{"formula": "perovskite KNiF3", "sg": "#221", "case": "biaxial ε∥ = -0.75%, (001) plane", "xc": "r2SCAN", "max. atomic spin moment ms [μ_B]": 1.699, "E_strain [meV/atom]": 1.174, "average in-plane normal stress (+ tensile, − compressive) [GPa]": -1.551, "experimental value": "unstrained KNiF3 (cubic, Pm-3m): ordered moment = 2.2 μB (for Ni, 4.2 K)"}
{"formula": "orthorhombic WNb2Cr2N5", "sg": "#44", "xc": "HSE12", "max. atomic spin moment ms [μ_B]": 2.526}